Simulation summary

Formula & Method & Remark & Result & experiment \\
\hline
α-Zn2SiO4(21-31) covered by hexagonal vanadium aluminum carbide (0001) & r2SCAN+rVV10 with HSE06 band edges & this method failed a lab check: a barrier's change between two metals on one substrate & electron barrier 0.807 eV; hole barrier 4.04 eV & - \\
Fm-3m Ni(100) on R-3m NiCl2(0001) & r2SCAN+rVV10 with HSE06 band edges & this method failed a lab check: a barrier's change between two metals on one substrate & electron barrier 1.19 eV; hole barrier 3.04 eV & - \\
tantalum(110) bonded to sodium fluoride (001) (rock salt structure) & r2SCAN+rVV10 with HSE06 band edges & - & electron barrier 2.15 eV & - \\
cubic YNiBi(110) covered by orthorhombic FeAl6(100) & r2SCAN+rVV10 with HSE06 band edges & this method failed a lab check: a barrier's change between two metals on one substrate & electron barrier 0.296 eV; hole barrier -0.0765 eV & - \\
C2/m TaAs2(20-1) on R-3m BaTiF6(11-20) & r2SCAN+rVV10 with HSE06 band edges & this method failed a lab check: a barrier's change between two metals on one substrate & electron barrier 0.618 eV; hole barrier 6.02 eV & - \\
cubic cadmium selenide (100) covered by cubic holmium monotelluride (100) & r2SCAN+rVV10 with HSE06 band edges & this method failed a lab check: a barrier's change between two metals on one substrate; 4f levels left out & electron barrier -0.541 eV; hole barrier 1.93 eV & - \\
bismuth/AlGaAs2(110) stack & r2SCAN with HSE06 band edges & this method failed a lab check: a barrier's change between two contacts on one III–V crystal; this method failed a lab check: a barrier's change between two nitrides or other such compounds on Si or Ge & electron barrier 0.989 eV; hole barrier 0.750 eV & - \\
wurtzite-derived Mg2PN3(100) covered by cubic Ir3Ge7(110) & r2SCAN+rVV10 with HSE06 band edges & this method failed a lab check: a barrier's change between two metals on one substrate & electron barrier 2.94 eV; hole barrier 2.21 eV & - \\
platinum/InGaAs2(110) stack & r2SCAN with HSE06 band edges & this method failed a lab check: a barrier's change between two contacts on one III–V crystal; this method failed a lab check: a barrier's change between two nitrides or other such compounds on Si or Ge & electron barrier 0.102 eV; hole barrier 0.417 eV & - \\
copper(111) bonded to calcium oxide (110) (rock salt structure) & r2SCAN+rVV10 with HSE06 band edges & - & electron barrier 2.20 eV & - \\
palladium(111) bonded to lithium chloride (110) (rock salt structure) & r2SCAN+rVV10 with HSE06 band edges & - & electron barrier 4.32 eV & - \\
rhombohedral calcium hexafluoroplatinate (11-20) covered by bcc tantalum(100) & r2SCAN+rVV10 with HSE06 band edges & this method failed a lab check: a barrier's change between two metals on one substrate & electron barrier 0.978 eV; hole barrier 3.67 eV & - \\
hexagonal YCuO2(10-10) covered by monoclinic cobalt monogermanide (001) & r2SCAN+rVV10 with HSE06 band edges & this method failed a lab check: a barrier's change between two metals on one substrate & electron barrier 1.96 eV; hole barrier 1.97 eV & - \\
Au(111) on Al2O3(11−20) (corundum structure) & r2SCAN+rVV10 with HSE06 band edges & - & electron barrier 3.44 eV & Au on Al2O3 (amorphous): Schottky barrier for electrons = 4.1 eV (ALD film on (100) Si, not crystallized, internal photoemission) \\
nickel germanide/gallium antimonide (001) stack & r2SCAN with HSE06 band edges & this method failed a lab check: a barrier's change between two contacts on one III–V crystal; this method failed a lab check: a barrier's change between two nitrides or other such compounds on Si or Ge & electron barrier 0.314 eV; hole barrier 0.223 eV & - \\
Fm-3m Cu(100) on Fm-3m LiF(100) & r2SCAN+rVV10 with HSE06 band edges & this method failed a lab check: a barrier's change between two metals on one substrate & electron barrier 6.14 eV; hole barrier 5.71 eV & - \\
monolayer PtSe2 on Al(100) & r2SCAN+rVV10 with HSE06 band edges & this method failed a lab check: a barrier's change between two contacts, against spectra & electron barrier 0.939 eV; hole barrier 0.802 eV & - \\
cubic chromium nitride (100) covered by cubic scandium antimonide (100) & r2SCAN+rVV10 with HSE06 band edges & this method failed a lab check: a barrier's change between two metals on one substrate & electron barrier 0.518 eV; hole barrier 1.10 eV & - \\
monoclinic lutetium niobate (110) covered by hexagonal magnesium(10-11) & r2SCAN+rVV10 with HSE06 band edges & this method failed a lab check: a barrier's change between two metals on one substrate & electron barrier 0.567 eV; hole barrier 4.64 eV & - \\
tetragonal zirconia(100) covered by cubic PtAl(100), lattice match 2 & r2SCAN+rVV10 with HSE06 band edges & this method failed a lab check: a barrier's change between two metals on one substrate & electron barrier 1.74 eV; hole barrier 3.95 eV & - \\
orthorhombic germanium difluoride (101) covered by fcc aluminum(111) & r2SCAN+rVV10 with HSE06 band edges & this method failed a lab check: a barrier's change between two metals on one substrate & electron barrier 2.69 eV; hole barrier 2.45 eV & - \\
chalcopyrite zinc tin antimonide (100) covered by hexagonal vanadium phosphide (10-10) & r2SCAN+rVV10 with HSE06 band edges & this method failed a lab check: a barrier's change between two metals on one substrate & electron barrier 0.264 eV; hole barrier 0.0984 eV & - \\
zirconium carbide (100)/α-In2Se3 monolayer (octahedral indium down) contact & r2SCAN+rVV10 with HSE06 band edges & this method failed a lab check: a barrier's change between two contacts, against spectra & electron barrier -0.522 eV; hole barrier 2.06 eV & - \\
cuprite cuprous oxide (111) covered by cubic holmium monotelluride (100) & r2SCAN+rVV10 with HSE06 band edges & this method failed a lab check: a barrier's change between two metals on one substrate; 4f levels left out & electron barrier 0.813 eV; hole barrier 1.14 eV & - \\